Within LAK with a full core hole on r2SCAN geometries, an O atom (of a hydroxyl; neighbours Ga at 1.94 Å (which has 5 O), Ga at 1.95 Å (5 O); H at 0.969 Å; 0.97 Å from the defect) at interstitial H (charge +1; as a hydroxyl; nearest metals Ga at 2.5 Å, Ga at 2.6 Å, Ga at 2.6 Å, Ga at 3.1 Å and Ga at 3.2 Å) in In-Ga-Zn oxide (amorphous, 1:4:1 metal atomic ratio) (remark: such values missed their lab check; a learned potential made the glass) is found to have an O K-edge absorption onset shift relative to the same atom without the defect of 1.23 eV and an O K-edge absorption centroid shift relative to the same atom without the defect of 0.61 eV.
A neutral Al atom on Si's site in clean Si(001)-(2×1) under −1.5% biaxial strain (2.29 nm² supercell) was studied in RPBE//r2SCAN+rVV10 (remark: r2SCAN+rVV10 missed its lab check; may include the trapping of the dopant's carrier), where its energy change on moving the atom from the ninth layer to the top layer equals -0.96 eV, its segregation energy from the ninth to the third atomic layer (between the dimer rows), negative if favourable equals -0.25 eV, its segregation energy from layer 9 to layer 4 (between dimer rows), negative if favorable equals -0.17 eV and its segregation energy from the ninth to the sixth atomic layer, negative if favourable equals -0.03 eV.
Within HISS, interstitial O in hafnium oxide (HfO2) (#29) (total magnetization (μB): 0 for q = +2, 1 for q = +1, metastable minimum for q = +2) (remark: a lower electronic state was found; one charge is never the lowest (negative U); such values missed their lab check) is found to have an E_rel (q = +2, from the q = +1 geometry) of 2.18 eV and an E_rel (q = +1, from the q = +2 geometry) of 4.97 eV.
The band of the O-H stretch of weakly hydrogen-bonded OH bonded to Si (the higher in wavenumber of 2 such; 2 modes per cell) at the reacting site before the step Hf-O-H* + ZrCl4 → Hf-O-ZrCl3* + HCl (earlier: HfCl4 binds at O-H and loses Cl as HCl, then H2O replaces the grafted group's Cl with OH, releasing HCl (three times)) on α-cristobalite SiO2(101) with 4.9 single silanols per nm² (1.6 nm² cell) was studied in DFT-PBEsol, where its average length of the bonds undergoing the stretching vibration equals 0.978 Å.
Ga on Si's site next to O on C's site in 4H-SiC (P63mc) (4H polytype, charge 0, spin 1/2, on the hexagonal site of Si and the quasi-cubic site of C, about C1 symmetry, nucleus: Si with 4 C at 1.88 to 1.89 Å, 2.9 Å from the atom with the most spin) was studied in DFT-HSE06 (remark: the isotropic part lacks core polarization), where its isotropic hyperfine constant a(²⁹Si) equals -31.5 MHz and its ²⁹Si dipolar hyperfine coupling T (A∥ = a_iso + 2T) equals -1.28 MHz.
the reaction chd* → cyclo[CH2CHCHCHCHCH]* + H* on Mo(110) precovered with 10.7 F per nm² (1.12 nm² cell, chd: 1,3-cyclohexadiene) was studied in optB88-vdW//rev-vdW-DF2 (remark: the same calculation in rev-vdW-DF2 missed its lab check on clean surfaces' barriers; the layer has a lower arrangement that the search missed; the layer rearranges into a higher form than its reference, and a lower one may exist), where its change in transition-state energy from the clean surface, with both energies relative to the gas equals 0.40 eV.
Si–Si scission by aqueous HF/H3O⁺ in SiH(SiH3)(OH)-SiH3 (Si cluster model) (microsolvated by 3 additional H2O, c(preassociated etchant) = 1 mol/L, associative path) was studied in ωB97M-V/SMD//B3LYP-D4 (remark: this method missed its lab check; the change with temperature is unreliable), where its Gibbs free energy barrier at 80 °C (largest rise from the reactants or any preceding minimum) equals 118.7 kJ/mol and its log10 of the per-bond transition state theory rate in s⁻¹ at 80 °C with 1 M preformed etchant complex equals -4.7.
Cl diffusion in bulk hcp Ru was studied in DFT-r2SCAN (remark: this method missed its lab check), where its Em(Cl_Ru–V_Ru) equals 2.97 eV and its migration barrier of the Cl interstitial or interstitialcy equals 0.89 eV.
Within LAK on r2SCAN geometries, an O atom (bonded to 1 In and 2 Ga; 2.51 Å from the defect) at interstitial H (charge -1; as H on metal; nearest metals Ga at 1.6 Å, Ga at 2.0 Å, Ga at 2.9 Å, Ga at 3.0 Å and In at 3.1 Å) in amorphous indium gallium oxide with an atomic In:Ga ratio of 1:2 (remark: such values missed their lab check; a learned potential made the glass; usually not the lowest form at this charge) is found to have a ¹⁷O C_Q of 4.98 MHz.
Within PBEsol on HSE06 geometries, a Rh substitutional on Ge in tetragonal germanium dioxide (charge 0, spin 1/2, about D2h symmetry, nucleus: O with 2 Ge at 1.88 Å and 1 Rh at 1.93 Å, 1.93 Å from the atom with the most spin, mean of 2 alike) is found to have an a_iso(¹⁷O) of -3.30 MHz, an anisotropic ¹⁷O hyperfine coupling constant b (A∥ = a + 2b) of -15.5 MHz, a ¹⁷O NQCC of 6.58 MHz and a net unpaired spin inside the atomic Voronoi polyhedron of 0.097 electrons.
Within rev-vdW-DF2, a ZrSSe-GaSe heterobilayer in AbbA CbA stacking with ZrSSe uppermost, its Se atoms at the interface, Zr in the middle and S outermost (atomic planes listed from the bottom, A/B/C for anions, layers strained to share one in-plane unit cell) (remark: not checked against measurements) is found to have an energy of the valence band top measured from the vacuum level above of -5.897 eV and a CBM vs. vacuum (top surface) of -5.316 eV.
Within DFT-r2SCAN, vacancy-mediated migration of Bi in tantalum hemicarbide (Ta2C) (#164) (Ta-site substitutional–vacancy pair, vacancy also on the Ta site) (remark: not checked against measurements; activation energies built on it missed their lab check) is found to have a migration barrier within the (001) plane of 5.62 eV, an upper bound on the migration barrier for three-dimensional diffusion of 7.77 eV and a highest saddle-point energy for solute jumps, relative to the most stable solute–vacancy pair of 5.62 eV.
A free-standing 1.19 nm thick (111) film of Au (Fm-3m) (5 atomic layers, with 6.8 F atoms/nm² adsorbed in an ordered layer on the top face) was studied in RPBE on rescaled r2SCAN geometries (remark: this method missed its lab check on elements' work functions), where its (Φ_top + Φ_bottom)/2 equals 6.04 eV.
Within DFT-HSE06, interstitial Ag in zincblende gallium arsenide (#216) (in the energetically most favorable arrangement on its migration route) (remark: a rival form or path lies close; the same calculation in r2SCAN missed its lab check) is found to have an isotropic elastic dipole in charge state +1 with the Fermi level at the VBM (positive for lattice expansion) of 8.0 eV.
An O atom (neighbours Zn at 1.95 Å (which has 4 O), Zn at 1.96 Å (4 O), In at 2.10 Å (3 O), In at 2.51 Å (5 O); 2.86 Å from the defect) at an O vacancy (charge 0; the missing O was bonded to 1 In and 2 Zn; nearest metals In at 1.2 Å, Zn at 1.8 Å, Zn at 1.8 Å, In at 3.4 Å and Zn at 3.5 Å) in amorphous indium zinc oxide with an atomic In:Zn ratio of 1:1 (broadening of 1 eV, energy axis shifted so the ZnO peak matches experiment) was studied in LAK with a full core hole on r2SCAN geometries (remark: such values missed their lab check; a learned potential made the glass), where its O K-edge NEXAFS peak position (5th of 5) equals 546.9 eV.
the gas-phase ligand exchange Ti(CH3)Cl3 + Al(N(CH3)2)3 → Ti(N(CH3)2)Cl3 + Al(N(CH3)2)2(CH3) was studied in transition-state theory with Eckart tunneling on r2SCAN-D4//ωB97X-D3(BJ) (remark: not checked against measurements; overstated, as the saddle lies below the reactants; the pair may be trapped as a complex), where its log₁₀ of the rate coefficient in cm³ molecule⁻¹ s⁻¹ at 100 °C in the high-pressure limit equals -16.6, its log₁₀ of the rate coefficient in cm³ molecule⁻¹ s⁻¹ at 200 °C in the high-pressure limit equals -16.7, its log₁₀ of the rate coefficient in cm³ molecule⁻¹ s⁻¹ at 300 °C in the high-pressure limit equals -16.7 and its log₁₀ of the rate coefficient in cm³ molecule⁻¹ s⁻¹ at 400 °C in the high-pressure limit equals -16.7.
Within DFT-r2SCAN, an O atom (bonded to 3 In and 1 Zn; 3.75 Å from the defect) at interstitial H (charge -1; as a hydroxyl; nearest metals Zn at 2.4 Å, Ga at 2.4 Å, In at 2.6 Å, In at 2.8 Å and Zn at 3.0 Å) in In-Ga-Zn oxide (amorphous, 2:1:3 metal atomic ratio) (remark: not checked against measurements; a learned potential made the glass; metals trap two of the electrons, and in HSE06 such forms are almost never as stable as charge +1; without the cell's charged background, about 0.2 eV higher per unit of positive charge; with the core hole its sign may differ) is found to have an initial-state O 1s binding energy relative to the average for oxygen in the defect-free film of -0.06 eV and an initial-state chemical shift of the O 1s XPS binding energy from the same atom's defect-free value of 0.08 eV.
A Ti atom (in C9H21O3Ti; bonded to 3 O, and to Si of the surface) of the adsorbed product of the step Si-H* + Ti(OiPr)4 → Si-Ti(OiPr)3* + iPrOH on H-terminated Si0.5Ge0.5(100)-(2×1) (one H per dimer atom) (0.82 nm⁻² coverage) was studied in HSE06 ΔSCF on r2SCAN+rVV10 geometries (remark: not checked against measurements; one random arrangement of the alloy; the product may have lower forms; less sure, as electrons probably drifted into a level that the hole pulls down; less sure for a transition metal in a compound), where its core-level Ti 2p3/2 binding-energy shift (relative to Ti bonded to 4 O in gaseous Ti(OiPr)4) equals -1.59 eV.
The 13 O atoms (those within 4 Å of the defect) at an O vacancy holding one H (charge +1; as H on metal; the missing O was bonded to 4 In; nearest metals In at 1.9 Å, In at 2.3 Å, In at 2.6 Å, In at 2.8 Å and In at 3.3 Å) in amorphous In-Ga oxide (In:Ga = 3:1) was studied in DFT-r2SCAN (remark: not checked against measurements; a learned potential made the glass; without the cell's charged background, about 0.2 eV higher per unit of positive charge), where its average initial-state O 1s core-level binding energy shift relative to the same atoms in the defect-free structure equals 0.08 eV.
Within LAK on r2SCAN geometries, an O atom (bonded to 2 In and 1 Ga; 3.29 Å from the defect) at an O vacancy holding two H (charge +2; as one H on metal and a hydroxyl; the missing O was bonded to 2 In and 1 Ga; nearest metals Ga at 1.9 Å, In at 2.2 Å, In at 2.2 Å, In at 3.4 Å and In at 3.7 Å) in amorphous indium gallium oxide with an atomic In:Ga ratio of 2:1 (remark: such values missed their lab check; a learned potential made the glass) is found to have a ¹⁷O C_Q of -4.41 MHz.
An ordered monolayer of the carboxylic acid C7H6O2 (R-COOH → RCOO* + ½ H2, R = phenyl) on clean NiAl(110) was studied in rev-vdW-DF2 (remark: this kind of calculation missed its lab check), where its surface density that minimises the energy per molecule, of the two values 3.46 and 4.33 equals 4.33 molecules/nm².
Within r2SCAN+rVV10, a short-circuited Pt(111)/wurtzite AlN(0001)/Pt(111) capacitor (8 cation planes thick, fcc Pt strained to fit the film, single domain, with 1/3 O added for each outermost cation at its top interface, polarized toward the top interface) (remark: not checked against measurements; an electrode reconstructed; an interface reacted; an electrode reconstructed in the reference capacitor) is found to have a Δ(E_CBM − EF) at the top interface relative to the stoichiometric termination of -1.33 eV.
Within r2SCAN with semicore states, an O atom (bonded to 1 In and 2 Zn at 1.93 to 2.06 Å) in In-Ga-Zn oxide (amorphous, 3:2:1 metal atomic ratio) (pristine, quenched model 4) (remark: such values missed their lab check; a learned potential made the glass) is found to have a ¹⁷O C_Q of 3.59 MHz.
antipolar o-Hf0.25Zr0.75O2 (Pbca) with 6.25% Sc cation substitution compensated by 1.56% vacancies on the O sublattice (cell and ions relaxed to zero stress, single Zr23Hf7Sc2O63 SQS cell) was studied in DFT-PBEsol (remark: not checked against measurements), where its calculated energy band gap (counting any defect levels) equals 3.54 eV.
substitutional Pt on the Ru site in amorphous Ru50Ta50 (unweighted average over sites) was studied in DFT-r2SCAN (remark: not checked against measurements; a learned potential made the glass; only 2 sites gave a value; sites were chosen for an easy hop of the host's atom), where its dopant–vacancy pair binding energy, adjacent Ru vacancy, positive if attractive equals 0.15 eV and its hopping barrier to a neighbouring vacant Ru site equals 0.77 eV.
A Ga atom (bonded to 4 O; 3.62 Å from the defect) at an O vacancy (charge +2; the missing O was bonded to 2 Ga and 1 Zn; nearest metals Zn at 1.7 Å, Ga at 2.2 Å, Ga at 2.6 Å, Ga at 3.1 Å and Zn at 3.1 Å) in amorphous Ga-Zn oxide (Ga:Zn = 2:1) was studied in DFT-r2SCAN (remark: such values missed their lab check; a learned potential made the glass; includes a lasting rearrangement of the glass), where its C_Q (e²qQ/h) of ⁷¹Ga equals -23.3 MHz and its asymmetry parameter η of the electric field gradient tensor equals 0.02.
A free-standing 1.17 nm thick (110) film of niobium (Nb) (#229) (5 atomic planes, ordered array of 6.4 N adatoms per nm² on the upper surface, at 300 K, current flow in the [1-1-1] direction) was studied in PBEsol on rescaled r2SCAN geometries (remark: not checked against measurements; functionals differ widely on its moments), where its Sharvin conductance per unit width with EF shifted by -0.2 eV equals 16.1 G₀/nm, its Sharvin conductance per unit width with EF shifted by -0.1 eV equals 16.7 G₀/nm, its Sharvin conductance per unit width with EF shifted by +0.1 eV equals 15.5 G₀/nm and its Sharvin conductance per unit width with EF shifted by +0.2 eV equals 15.1 G₀/nm.
W substituting for Ti at the coincidence interface of C54 TiSi2(001) with Si-terminated 3C-SiC(111) (1 solute per 0.59 nm², 3:7 surface-cell coincidence, twist 10.7°, SiC strain 1.6% and 1%, axes set so that a < b < c) was studied in RPBE (remark: the same calculation in r2SCAN missed its lab check; an idealized interface, with no sites tried inside the SiC), where its change in ideal work of separation per segregant atom, Rice-Wang thermodynamic model, segregant on the TiSi2 fracture surface (negative if embrittling) equals 0.11 eV.
Within B3LYP-D4/C-PCM, the third transition state in the aqueous cleavage of the Ge-N bond of GeF3-NH2 (a cluster model of the oxidised surface of a nitride of Ge) by F⁻ (3 further explicit waters, etchant at 1 mol/L, associative path; at this point: 2 H transfers) is found to have a Ge-N bond distance (bond to the leaving group) of 1.879 Å and an imaginary frequency magnitude of 957 cm⁻¹.
the protonolysis reaction RhF6(g) + CH3CH2OH(g) → Rh(CH3CH2O)F5(g) + HF(g) was studied in r2SCAN-D4//ωB97X-D3(BJ) (remark: the same calculation in ωB97M-V missed its lab check on activation energies; spin-contaminated), where its enthalpy of TS 1 of 2 at 298 K relative to the separated reactants, doublet surface equals -44.6 kJ/mol.
Within r2SCAN+rVV10, the band of the scissor of AsH2 bonded to Si (one mode per cell) at the reacting site after the step AsH3(g) → AsH2* + H* (at the two atoms of one dimer (bare Si and bare Si)) on clean Si0.25Ge0.75(001)(2×1) (2.5 nm² surface cell) (remark: not checked against measurements; the product may have lower forms) is found to have an IR intensity per cell with the field normal to the surface of 0.9 km/mol.
Within DFT-r2SCAN, a-In-Ga-Zn-O (In:Ga:Zn = 2:1:2) containing an H_i defect (charge +1 (hydroxyl), O–Zn bond lengths 2.03 and 2.20 Å, O–In 2.28 Å, H to next O 2.09 Å) (remark: a learned potential made the glass; this method's wavenumbers just missed their lab check) is found to have an O-H stretching frequency in the harmonic approximation of 3692 cm⁻¹, a r(O–H) of 0.968 Å and a net Bader charge of H of 0.58 e.